Calculations on orthorhombic ZnSr₂PAs (110) (Cmc2₁, orthorhombic) (4.1 Å thick film) with optB88-vdW (remark: doubtful: it includes the strain energy of another functional's geometry) yield a surface energy γ of 0.8 J/m^2.
With HSE, we obtain for the (001) surface plane of monoclinic KAsF₆ (potassium hexafluoroarsenate) (C2/m, monoclinic) (12.6 Å thick film) a surface energy γ of 0.0 J/m^2.
With SOGGA, we obtain for the (100) surface of BaPd5Ga2 (Immm) (9.9 Å film) (remark: doubtful: it includes the strain energy of another functional's geometry) a surface energy γ of 1.2 J/m^2.
Calculations on the (110) surface of LiPdH (P4/mmm) (21.4 Å film) with PET-MAD-S 1.6 (machine-learned potential) yield a surface energy γ of 0.9 J/m^2.
Calculations on cubic SnAuAg (110) (F4̄3m, cubic) (6.8 Å thick film) with GGA-PBEsol yield a surface energy γ of 0.8 J/m^2.
With MACE-MPA-0 (machine-learned potential), we obtain for trigonal MoNbCr₂N₄ (112̄0) (P3m1, trigonal) (5.6 Å thick film) a surface energy γ of 1.9 J/m^2.
With MACE-MPA-0 (machine-learned potential), we obtain for the (100) surface of SrCaSb (I4/mmm) (12.1 Å film) a surface energy γ of 0.5 J/m^2.
With HSE, we obtain for monoclinic Y₆AsSe₅ (010) (C2/m, monoclinic) (18.1 Å thick film) (remark: doubtful: it includes the strain energy of another functional's geometry) a surface energy γ of 0.9 J/m^2.
Calculations on orthorhombic Ti₃B₄ (010) (Immm, orthorhombic) (4.8 Å thick film) with MS-B86bl (remark: doubtful: it includes the strain energy of another functional's geometry) yield a surface energy γ of 3.7 J/m^2.
Calculations on rhombohedral Ti₂GeN (112̄0) (R3̄m, rhombohedral) (6.0 Å thick film) with r2SCAN+SOC yield a surface energy γ of 1.9 J/m^2.
With GGA-PBEsol, we obtain for the (001) surface plane of orthorhombic CaO₂ (calcium peroxide) (Immm, orthorhombic) (11.4 Å thick film) a surface energy γ of 0.8 J/m^2.
Calculations on the (110) surface plane of tetragonal CdO (cadmium oxide) (I4/m, tetragonal) (12.8 Å thick film) with GGA-PBEsol yield a surface energy γ of 0.4 J/m^2. In experiments on CdO (Fm-3m), the mean surface energy is 0.5 J/m² (rough surface enthalpy from heat of dissolution of powder, heat of solution calorimetry).